First-principles data

L11 NiCu, lithium-for-nickel substitution, Li doping level: 6.25% by PW91 (remark: doubtful) => density of states within about 0.4 eV of the Fermi level 0.842 states/eV per atom, spin polarisation near the Fermi level -22.16 %, net spin moment of the cell 2.982 μB, largest spin moment on one atom 0.244 μB
TaW in Pm by revPBE => density of states within about 0.4 eV of the Fermi level 0.705 states/eV per atom
HfTi4S5Se5 in P3m1 by PBE+D3(BJ) (remark: doubtful) => density of states within about 0.4 eV of the Fermi level 0.272 states/eV per atom
GaGe2SbTe5 in P3m1 by rVV10 => density of states within about 0.4 eV of the Fermi level 0.387 states/eV per atom